According to PBEsol+DMFT, NbVBr6 (No. 139) has a largest persistent d-electron local moment in the paramagnet of 2.889 μ_B and a largest instantaneous d-shell magnetic moment of 3.020 μ_B.

According to SevenNet-0 (machine-learned potential), Sr3Ta2O8 (No. 166) has a cell volume per atom of 16 Å³ per atom.

At the DFT-PBEsol level, Na2CaMgAs2 (No. 115) shows a K0 of 29 GPa.

At the DFT-PBEsol level, Cu3PS4 (Pmn21) (-0.5% biaxial strain in the (010) plane) (remark: doubtful) shows a static k value of 11.